Calculated properties

According to r2SCAN+rVV10, for the best-conducting or the mean polarisation, vanadium telluride (V5Te8) (C2/m, No. 12) (remark: above a zero of ε1 at 0.26 eV that is too damped to count) has a first plasmon energy Ep (best-conducting or mean polarisation) of 18.18 eV. According to r2SCAN with the gap of HSE06, with independent particles, zinc beryllium selenide (Zn3BeSe4) (P-43m, No. 215) has a largest principal refractive index at 1310 nm of 2.46. According to DFT-r2SCAN, Ba2Sr2CaTi5O15 (Pm, No. 6) has a formation energy of -3.42 eV atom⁻¹. According to DFT-r2SCAN, intermetallic Mo3Pd (Pm-3n, No. 223) has a density ρ of 10.65 g cm⁻³, an energy relative to competing phases of 143 meV/atom, a cohesive energy (E_coh) of 5.13 eV atom⁻¹ and a total DOS at the Fermi energy of 0.96 per eV per atom. At the r2SCAN, with independent particles level, iron aluminum silicide (Fe8Al2Si) (C2/m, No. 12) shows an optical constant k of the film at 248 nm of 1.97 and a thin-film refractive index (n) at λ = 248 nm of 1.73. At the DFT-r2SCAN level, hafnium aluminum germanide (Hf2AlGe3) (Amm2, No. 38) shows a shear elastic modulus of 84 GPa and a Young's modulus of 203 GPa. At the DFT-r2SCAN level, intermetallic ScRu4Ga3 (Im-3m, No. 229) shows a compression modulus of 205 GPa. According to DFT-PBEsol, Y2BC2 (I4/mmm, No. 139) has a minimum eigenvalue of the electron-phonon resistivity tensor ρe-ph at 300 K of 15.22 μΩ·cm, a ρ_max/ρ_min over crystal directions of 3.78, a phonon contribution to the electrical resistivity at 77 K (Ziman formula) of 2.80 μΩ·cm, a temperature coefficient of the phonon-limited resistivity at 300 K of 0.441 % per K, an electron momentum relaxation time at 300 K (Drude model) of 9.9 fs and a plasma frequency (PBEsol) of 4.07 eV. According to DFT-r2SCAN, intermetallic Y2FeAl3 (R-3m, No. 166) has a mean atomic volume of 19.4 Å³/atom. According to DFT-PBEsol, Hg4TeSe2S (I-42m, No. 121) (temperature: 300) has a relative contribution of four-phonon processes to the scattering of heat-carrying modes at 300 K, from the Boltzmann transport equation with the PBEsol functional of 51.7 % and a phonon mean free path at 50% cumulative lattice thermal conductivity at 300 K (BTE, PBEsol) of 25.9 nm. According to perturbation theory (r2SCAN), MgBeGe2P4 (I-4, No. 82) has an electronic dielectric constant supplied to AMSET of 9.2. At the r2SCAN+rVV10 level, intermetallic LiMgPdSn (F-43m, No. 216) shows a formation energy of -0.60 eV atom⁻¹.